| crystal | symmetry | theory | remark | result |
|---|---|---|---|---|
| In$_{2}$AlP$_{2}$As | I-4m2 | MN15-L | - | hole effective mass (harmonic mean over directions) 0.240 m0 |
| ScPt$_{2}$Sn | I4/mmm | hybrid DFT (HSE06) | doubtful: it includes the strain energy of another functional's geometry | E$_{form}$ -1.06 eV per atom |
| YNi4Cu | F-43m | hybrid DFT (HSE06) | without LO-TO splitting | highest phonon wavenumber at q = 0 (without LO–TO splitting) 338 cm-1 |
| CaLaZn4 | F-43m | DFT (LDA) | - | mean atomic volume 18.8 Å^3/atom |